DFT results

Within r2SCAN, tetragonal Mg6AgSn (space group P4/mmm) is found to have a resistivity at 300 K of 9 μΩ cm.
CaRu2SiGe (space group I4mm) was studied in r2SCAN, where its resistivity at 300 K equals 23 μΩ cm.